First-principles data

Compound	Symmetry	System	Functional	Remark	Result	lab value
MgCd2ZnTe4	I-4	-	PBE+D3(BJ)	-	ΔH_f -0.4 eV/atom	-
MnBi2Se2Te2	R-3m	neutral Se vacancy (V_Se), 28-atom cell, μ_i = μ_i(pure element)	PBE+D3(BJ)	-	defect formation energy 2.6 eV	-
cobalt monoaluminide	R-3m	-	PBE	-	near-Fermi-level density of states (DOS, window half-width ≈ 0.2 eV) 0.881 states/eV per atom; average electron speed at the Fermi level 3.445 10⁵ m/s; spin polarisation near the Fermi level -37.76 %; maximum site-projected spin moment 0.720 μB	-
GaAl2P2As	P3m1	(11-20) slab, 3.9 Å thick film	PBE	doubtful: it includes the strain energy of another functional's geometry	surface energy 0.7 J/m2	-
HfSnS3Se	Cm	atomically thin sheet, 1 ML	PBE+D3(BJ)	doubtful	IP 6.4 eV	-
Mo3SSe3Te2	Cm	atomically thin sheet, 1 ML	PBE+D3(BJ)	-	computed smallest direct gap 1.413 eV	-
SnGeSi2O8	Immm	-	PBEsol	doubtful: two programs disagree under PBEsol	ν_H 0.262; polycrystalline P-wave velocity 8.826 km s⁻¹	-
fcc titanium	-	(110) slab, 17.2 Å thick film	PBEsol	-	average nearest-neighbor distance 2.806 Å; film thickness (nucleus to nucleus) 15.50 Å; closest atom–atom distance 2.733 Å	-
TaMoAs2I2	Cm	atomically thin sheet, 1 ML	LDA	doubtful	work function 3.4 eV	-
ScBi2GaO6	R3	-	PBEsol	-	lattice constant a 5.616 Å; c-axis length 14.02 Å	-
Zn2PI	-	S-for-P substitution (S_P) in a sheet, 1 out of 9	PBE	-	lattice constant a 4.084 Å; geometric thickness (center to center of the outermost atoms) 4.351 Å; average distance from the dopant site to its 4 nearest neighbors 2.448 Å; per-atom area change ΔA/A_0 -0.361 %	-
InGaS2	R3m	-	rSCAN	doubtful: it includes the strain energy of another functional's geometry	ΔH_f -0.7 eV/atom	-
Mg5Au	R32	Cu-for-Au substitution (Cu_Au), 1 out of 4	WC	doubtful	near-Fermi-level density of states (DOS, window half-width ≈ 0.4 eV) 0.346 states/eV per atom	-
HfTiS4	P2/m	-	PBE+D3(BJ)	-	cell volume per atom 20 Å³ per atom	-
AgIn	-	(100) surface slab, approximately 7 Å thick, indexed in the ordered unit cell, with Sn on the outermost In sites	WC	doubtful	near-Fermi-level density of states (DOS, window half-width ≈ 0.2 eV) 0.559 states/eV per atom	-
monoclinic gallium sesquiselenide	-	(010) slab, 17.5 Å thick film	PBEsol	-	IP 5.4 eV	-
half-Heusler HfCoBi	-	Ru-for-Co substitution (Ru_Co), 1 out of 8	PBEsol	doubtful	M_tot per cell 0.274 μB; maximum site-projected spin moment 0.019 μB	-
ordered Ba0.5Sr0.5O	P4/mmm	-	PBE+D3(BJ)	-	cell volume per atom 19 Å³ per atom	-
wurtzite AlN	P63mc	Sn substituting for Al, 1 in 18	LDA	-	computed largest spacing between adjacent energy levels near the Fermi level 2.847 eV; computed E_LUMO − E_HOMO 0.000 eV	undoped AlN (2H, P63mc): band gap = 6.2 eV (direct)
WMo3S3Se5	P3m1	Sb-for-S substitution (Sb_S) (site 2 of 3), 1 out of 9	r2SCAN+D3(BJ)	doubtful	M_tot per cell 0.280 μB; maximum site-projected spin moment 0.040 μB	-
monoclinic GaAlO3	C2/m	-	MS2	doubtful: it includes the strain energy of another functional's geometry	ΔH_f -2.6 eV/atom	-
ordered W0.6Mo0.4	C2/m	-	PET-OMat-S (machine-learned potential)	-	cell volume per atom 16 Å³ per atom	-
ordered Ga0.5Al0.5N	P3m1	neutral Ga interstitial (Ga_i), supercell size: 36 atoms	WC	doubtful	M_tot per cell 0.000 μB; maximum site-projected spin moment 0.000 μB	-
hexagonal chromium disilicide	-	(0001) slab, 10.6 Å thick film	PBEsol	doubtful: it includes the strain energy of another functional's geometry	surface energy 2.1 J/m2	-